formula & space group & theory & result \\
\hline
orthorhombic PtRh₃V₄ & Pmma & r²SCAN & mean Bader charge on vanadium atoms 1.08 e; mean Bader charge on rhodium atoms -0.98 e; mean Bader charge on platinum atoms -1.38 e \\
tetragonal InAg₂TeSe₄ & I4̄m2 & r²SCAN & mean Bader charge on silver atoms 0.40 e; mean Bader charge on indium atoms 1.12 e; mean Bader charge on tellurium atoms 0.60 e; mean Bader charge on selenium atoms -0.63 e \\
Hf2Fe2Al & Cmmm & r²SCAN & mean Bader charge on hafnium atoms 1.24 e; mean Bader charge on iron atoms -1.14 e; mean Bader charge on aluminum atoms -0.20 e \\
cubic Cd₃CaO₄ & Pm3̄m & r²SCAN & mean Bader charge on calcium atoms 1.56 e; mean Bader charge on cadmium atoms 1.23 e; mean Bader charge on oxygen atoms -1.31 e \\
tetragonal GaZn₂Rh₄Mg & P4/mmm & r²SCAN & mean Bader charge on magnesium atoms 1.60 e; mean Bader charge on rhodium atoms -0.76 e; mean Bader charge on zinc atoms 0.40 e; mean Bader charge on gallium atoms 0.62 e \\
monoclinic Ce₃ONSe₂ & C2/m & r²SCAN & mean Bader charge on cerium atoms 1.88 e; mean Bader charge on oxygen atoms -1.35 e; mean Bader charge on nitrogen atoms -1.65 e; mean Bader charge on selenium atoms -1.31 e \\
triclinic CuRbSbCl₆ & P1 & r2SCAN+U+rVV10 & mean Bader charge on rubidium atoms 0.88 e; mean Bader charge on copper atoms 1.01 e; mean Bader charge on antimony atoms 1.69 e; mean Bader charge on chlorine atoms -0.60 e \\
orthorhombic Ni₂GeSi & Pmn2₁ & r²SCAN & mean Bader charge on nickel atoms -0.33 e; mean Bader charge on germanium atoms 0.16 e; mean Bader charge on silicon atoms 0.50 e \\
monoclinic La₄SiSeS₂ & P2/m & r2SCAN+rVV10 & mean Bader charge on lanthanum atoms 1.59 e; mean Bader charge on silicon atoms -1.90 e; mean Bader charge on selenium atoms -1.44 e; mean Bader charge on sulfur atoms -1.50 e \\
tetragonal In₅MgCa & P4/mmm & r²SCAN & mean Bader charge on calcium atoms 1.31 e; mean Bader charge on magnesium atoms 1.49 e; mean Bader charge on indium atoms -0.56 e \\
rhombohedral Ti₄GeSe₈ & R3̄m & r²SCAN & mean Bader charge on titanium atoms 1.66 e; mean Bader charge on germanium atoms 0.92 e; mean Bader charge on selenium atoms -0.95 e \\
NbPtGe & P-62m & r²SCAN & mean Bader charge on niobium atoms 1.25 e; mean Bader charge on platinum atoms -1.09 e; mean Bader charge on germanium atoms -0.16 e \\
trigonal Ga₂Au₂MgLa & P3̄m1 & r²SCAN & mean Bader charge on lanthanum atoms 1.60 e; mean Bader charge on magnesium atoms 1.61 e; mean Bader charge on gold atoms -1.54 e; mean Bader charge on gallium atoms -0.07 e \\
tetragonal Sn₄Au₃PdBa₂ & P4̄m2 & r²SCAN & mean Bader charge on barium atoms 1.32 e; mean Bader charge on palladium atoms -0.68 e; mean Bader charge on gold atoms -1.02 e; mean Bader charge on tin atoms 0.28 e \\
tetragonal CuMn₂Sr₂As₂O₂ & I4̄m2 & r²SCAN & mean Bader charge on strontium atoms 1.50 e; mean Bader charge on manganese atoms 1.13 e; mean Bader charge on copper atoms 0.09 e; mean Bader charge on arsenic atoms -1.28 e; mean Bader charge on oxygen atoms -1.40 e \\
monoclinic PdCuAc₂O₆ & P2₁/c & r2SCAN+U & mean Bader charge on copper atoms 1.26 e; mean Bader charge on palladium atoms 1.40 e; mean Bader charge on actinium atoms 2.29 e; mean Bader charge on oxygen atoms -1.21 e \\
monoclinic C₁₂H₁₆Cl₂O₂ & P2₁/c & r2SCAN+rVV10 & mean Bader charge on carbon atoms 0.18 e; mean Bader charge on hydrogen atoms 0.06 e; mean Bader charge on oxygen atoms -1.17 e; mean Bader charge on chlorine atoms -0.34 e \\
triclinic C₂₀H₁₆Cd₂N₁₀O₁₆ & P1̄ & r2SCAN+rVV10 & mean Bader charge on cadmium atoms 1.42 e; mean Bader charge on carbon atoms 0.58 e; mean Bader charge on oxygen atoms -0.88 e; mean Bader charge on nitrogen atoms -0.46 e; mean Bader charge on hydrogen atoms 0.27 e \\
orthorhombic CoNi₃Ba₄S₈ & Amm2 & r²SCAN & mean Bader charge on barium atoms 1.49 e; mean Bader charge on nickel atoms 0.69 e; mean Bader charge on cobalt atoms 0.84 e; mean Bader charge on sulfur atoms -1.11 e \\
Ba2Pd2As & C2/m & r2SCAN+rVV10 & mean Bader charge on barium atoms 1.23 e; mean Bader charge on palladium atoms -0.80 e; mean Bader charge on arsenic atoms -0.87 e \\
CaPd5Sn & P4/mmm & r²SCAN & mean Bader charge on calcium atoms 1.33 e; mean Bader charge on palladium atoms -0.43 e; mean Bader charge on tin atoms 0.82 e \\
cubic BiAgPtPd & F4̄3m & r²SCAN & mean Bader charge on palladium atoms -0.21 e; mean Bader charge on platinum atoms -0.64 e; mean Bader charge on silver atoms 0.15 e; mean Bader charge on bismuth atoms 0.70 e \\
YbCu & Pnma & r²SCAN & mean Bader charge on ytterbium atoms 1.20 e; mean Bader charge on copper atoms -1.20 e \\
trigonal LaAg₂Cs₃F₉ & P3̄m1 & r²SCAN & mean Bader charge on cesium atoms 0.92 e; mean Bader charge on silver atoms 1.02 e; mean Bader charge on lanthanum atoms 2.30 e; mean Bader charge on fluorine atoms -0.79 e \\